We ran r2SCAN on tetragonal MgZr₄N₅ (I4/m, #87) and found that its highest mode slope is 3.6 cm-1/GPa, its highest mode Gruneisen parameter is 1.61, its least Gruneisen parameter of modes from 50 cm-1 is 1.06 and its bulk modulus is 242 GPa.
When Th2Pd2In (P4/mbm) is calculated with r2SCAN, the highest mode slope is 2.8 cm-1/GPa, the highest mode Gruneisen parameter is 1.90, the least Gruneisen parameter of modes from 50 cm-1 is 1.4 and the bulk modulus is 107 GPa.
We ran r2SCAN on cubic Ca₂Rh (Fm3̄m, #225) and found that its highest mode slope is 3.6 cm-1/GPa, its highest mode Gruneisen parameter is 0.77, its least Gruneisen parameter of modes from 50 cm-1 is 0.77 and its bulk modulus is 43 GPa.
We ran r2SCAN on tetragonal Ag₄TeO₅ (I4/m, #87) and found that its highest mode slope is 5.1 cm-1/GPa, its highest mode Gruneisen parameter is 0.65, its least Gruneisen parameter of modes from 50 cm-1 is 0.21 and its bulk modulus is 86 GPa.
We ran r²SCAN+U on orthorhombic Mg₃VO₄ (Cmmm, #65) and found that its highest mode slope is 4.2 cm-1/GPa, its highest mode Gruneisen parameter is 1.20, its least Gruneisen parameter of modes from 50 cm-1 is 0.96 and its bulk modulus is 171 GPa.
We ran r2SCAN on monoclinic dibismuth tetroxide (BiO₂) (C2/c, #15) and found that its highest mode slope is 3.9 cm-1/GPa, its highest mode Gruneisen parameter is 0.41, its least Gruneisen parameter of modes from 50 cm-1 is -1.2 and its bulk modulus is 69 GPa.
When Ag3O (P-31m) is calculated with r2SCAN, the highest mode slope is 5.9 cm-1/GPa, the highest mode Gruneisen parameter is 1.85, the least Gruneisen parameter of modes from 50 cm-1 is 0.7 and the bulk modulus is 111 GPa.
We ran r2SCAN on SrAl2H2 (P-3m1) and found that its highest mode slope is 3.7 cm-1/GPa, its highest mode Gruneisen parameter is 0.11, its least Gruneisen parameter of modes from 50 cm-1 is 0.02 and its bulk modulus is 42 GPa.
When rhombohedral Ba₆Os₂ON₆ (R3̄, #148) is calculated with r2SCAN, the highest mode slope is 5.7 cm-1/GPa, the highest mode Gruneisen parameter is 0.38, the least Gruneisen parameter of modes from 50 cm-1 is -0.64 and the bulk modulus is 59 GPa.
We ran r2SCAN on hexagonal Hf₃GaC₂ (P6₃/mmc, #194) and found that its highest mode slope is 3.9 cm-1/GPa, its highest mode Gruneisen parameter is 1.07, its least Gruneisen parameter of modes from 50 cm-1 is 0.9 and its bulk modulus is 169 GPa.
When WMoSe4 (P-6m2) is calculated with r²SCAN+rVV10, the highest mode slope is 1.9 cm-1/GPa, the highest mode Gruneisen parameter is 0.21, the least Gruneisen parameter of modes from 50 cm-1 is 0.21 and the bulk modulus is 39 GPa.
When Ge3TeSe2 (P3m1) is calculated with r²SCAN+rVV10, the highest mode slope is 0.4 cm-1/GPa, the highest mode Gruneisen parameter is 0.07, the least Gruneisen parameter of modes from 50 cm-1 is -3.4 and the bulk modulus is 34 GPa.
We ran r2SCAN on tetragonal LuCoGa₅ (P4/mmm, #123) and found that its highest mode slope is 5.0 cm-1/GPa, its highest mode Gruneisen parameter is 1.91, its least Gruneisen parameter of modes from 50 cm-1 is 1.1 and its bulk modulus is 101 GPa.
We ran r2SCAN on MnP-type zirconium monotelluride (Pnma, #62) and found that its highest mode slope is 4.2 cm-1/GPa, its highest mode Gruneisen parameter is 1.80, its least Gruneisen parameter of modes from 50 cm-1 is 0.7 and its bulk modulus is 90 GPa.
When L12 TaRh₃ is calculated with r2SCAN, the highest mode slope is 1.9 cm-1/GPa, the highest mode Gruneisen parameter is 2.36, the least Gruneisen parameter of modes from 50 cm-1 is 2.36 and the bulk modulus is 286 GPa.
We ran r2SCAN on TiCoGe (P-62m) and found that its highest mode slope is 3.4 cm-1/GPa, its highest mode Gruneisen parameter is 1.82, its least Gruneisen parameter of modes from 50 cm-1 is 1.0 and its bulk modulus is 166 GPa.